According to HSE06 on r2SCAN geometries, a Ga atom (neighbours O at 1.86, 1.86, 1.86 and 1.87 Å; nearest metal Ga at 2.86 Å; 2.34 Å from the defect) at an O vacancy (charge +2; the missing O was bonded to 1 In and 3 Ga; nearest metals Ga at 2.1 Å, Ga at 2.2 Å, Ga at 2.3 Å, In at 2.5 Å and Ga at 3.1 Å) in amorphous In-Ga-Zn-O (In:Ga:Zn = 1:4:1) (remark: such values missed their lab check; a learned potential made the glass; includes a lasting rearrangement of the glass) has a gallium-71 quadrupolar coupling C_Q of 17.0 MHz and a quadrupolar asymmetry parameter ηQ of 0.24.

According to HSE06 on r2SCAN geometries, a Ga atom (bonded to 4 O; 3.68 Å from the defect) at an O vacancy (charge +2; the missing O was bonded to 2 Ga and 1 Zn; nearest metals Ga at 1.9 Å, Ga at 2.1 Å, Zn at 2.5 Å, Ga at 3.4 Å and Ga at 3.5 Å) in amorphous Ga-Zn oxide (Ga:Zn = 2:1) (remark: such values missed their lab check; a learned potential made the glass) has a gallium-71 quadrupolar coupling C_Q of 22.9 MHz.